DFT results

r²SCAN predicts that BP:Si (F-43m, [Si] = 2.7×10²¹ cm⁻³, 6.25% of the P sublattice) (periodically repeated neutral dopants, lattice constants fixed at the undoped r2SCAN values, no SOC) (remark: not checked against measurements) has a hole–dopant coupling strength (RMS matrix element × cell volume, Δk = 0.98 Å⁻¹, 0.48 eV from the VBM) of 78 eV Å³.
TASK on r²SCAN geometries gives Cd-doped InSb (F-43m, 2.3×10²⁰ cm⁻³, 1.56% of In sites substituted) (neutral dopants in a periodic supercell, lattice constants fixed at the undoped r2SCAN+rVV10 values, without SOC) (remark: not checked against measurements) a hole–dopant coupling strength (RMS matrix element × cell volume, Δk = 0.42 Å⁻¹, 0.18 eV from the VBM) of 57 eV Å³.
LAK on r²SCAN geometries predicts that AlSb (F-43m) with Ge on 6.25% of the Sb sites (1.1×10²¹ cm⁻³) (periodic array of neutral dopants, at the undoped r2SCAN+rVV10 lattice, no spin-orbit coupling) (remark: not checked against measurements) has a hole–dopant coupling strength (RMS matrix element × cell volume, Δk = 0.72 Å⁻¹, 0.22 eV from the VBM) of 49 eV Å³.
LAK on r²SCAN geometries gives P-4m2 InAlP$_{2}$ with 3.4×10²⁰ Be atoms/cm³ occupying 3.12% of the Al positions (ordered alloy, neutral dopants in a periodic supercell, undoped r2SCAN lattice parameters, without SOC) (remark: not checked against measurements) a hole–dopant coupling strength (RMS matrix element × cell volume, Δk = 0.48 Å⁻¹, 0.17 eV from the VBM) of 110 eV Å³.